Calculated properties

HISS run on interstitial H at the interfaces of Si3N4 on both polar surfaces of GaN, 2.5 Å into the GaN from interface 2, the N face, (000-1), of GaN against Si3N4, bonded to 1 N at charge +1, bonded to 2 Ga at charge -1 (remark: one site in one model; a metastable level in HSE06; the H stays a proton, with its electrons on the stack's own atoms; the same calculation in HSE06 missed its lab check) finished: thermodynamic charge transition level ε(+1/0) referenced to the GaN valence band maximum = 3.74 eV, thermodynamic charge transition level ε(0/-1) referenced to the GaN valence band maximum = 3.25 eV
HISS run on vacant O site near the boundary between SiO2 and GaN(1-100), 3.9 Å into the amorphous SiO2 from interface 1, at a site bonded to 2 Si (remark: one site in one model; a metastable level in HSE06; the same calculation in HSE06 missed its lab check) finished: thermodynamic charge transition level ε(+2/+1) referenced to the GaN valence band maximum = 1.87 eV, thermodynamic charge transition level ε(+1/0) referenced to the GaN valence band maximum = 0.76 eV
HSE06 run on N vacancy plus F close to the interface between Al2O3 and the (0001) face of GaN, 0.9 Å into the GaN from interface 2, the N face, (000-1), of GaN against Al2O3 (remark: one site in one model; a metastable level; this method missed its lab check) finished: thermodynamic charge transition level ε(+1/0) referenced to the GaN valence band maximum = 2.23 eV